Simulation summary

Q: What does r2SCAN+rVV10 give for tetragonal (P42/nmc) ZrO2 with Sr on 6.25% of the cation sites and compensating vacancies on 3.12% of the O sites (clamped to the polar phase's (001) plane at 0% biaxial strain, in its own lowest orientation, one quasi-random Zr30Sr2O62 cell) (remark: the tetragonal cell is distorted, and is tetragonal only on average)?
A: The effective coordination number of strontium is 7.7, the mean bond length of strontium atoms is 2.481 Å, the effective coordination number of zirconium is 6.5, the mean bond length of zirconium atoms is 2.144 Å, the effective coordination number of oxygen is 3.3 and the mean bond length of oxygen atoms is 2.152 Å.

Task: estimate the r2SCAN+rVV10 result for Sr-doped polar orthorhombic ZrO2 (Pca2₁) with Sr on 3.12% of cation sites and charge-compensating vacancies on 1.56% of O sites (-2% biaxial strain relative to the polar phase's (001) plane, lowest-energy orientation for this phase, one Zr31SrO63 SQS cell).
Answer: effective coordination number of strontium 6.2, mean bond length of strontium atoms 2.443 Å, effective coordination number of zirconium 6.6, mean bond length of zirconium atoms 2.141 Å, effective coordination number of oxygen 3.3 and mean bond length of oxygen atoms 2.142 Å

Q: What does r2SCAN+rVV10 give for polar orthorhombic (Pca21) ZrO2 with Sr on 3.12% of the cation sites and compensating vacancies on 1.56% of the O sites (stress-free, one quasi-random Zr31SrO63 cell)?
A: The effective coordination number of strontium is 6.3, the mean bond length of strontium atoms is 2.444 Å, the effective coordination number of zirconium is 6.6, the mean bond length of zirconium atoms is 2.143 Å, the effective coordination number of oxygen is 3.3 and the mean bond length of oxygen atoms is 2.144 Å.

Q: What does r2SCAN+rVV10 give for the tetragonal (P42/nmc) phase of HfO2 doped with Sr on 6.25% of cation sites, with 3.12% of the O sites vacant for charge compensation (-2% biaxial strain relative to the polar phase's (111) plane, lowest-energy orientation for this phase, one Hf30Sr2O62 SQS cell) (remark: the tetragonal cell is distorted, and is tetragonal only on average)?
A: The effective coordination number of strontium is 7.3, the mean bond length of strontium atoms is 2.491 Å, the effective coordination number of hafnium is 6.6, the mean bond length of hafnium atoms is 2.122 Å, the effective coordination number of oxygen is 3.3 and the mean bond length of oxygen atoms is 2.130 Å.